When CsNbS2 (P-6m2, #187) is calculated with PET-MAD-S 1.6 (machine-learned potential), the formation energy is -1.32 eV per atom. We ran PBEsol on ZrSi (Fm-3m, #225) and found that its formation energy is -0.75 eV per atom. In experiments on ZrSi (phase not stated), the formation enthalpy is -154.9 kJ/mol. When SrNi2Cd (R-3m, #166) is calculated with MACE-MPA-0 (machine-learned potential), the formation energy is -0.06 eV per atom. We ran r²SCAN+SOC on V3Ta2NbC6 (P4mm, #99) and found that its formation energy is -0.61 eV per atom.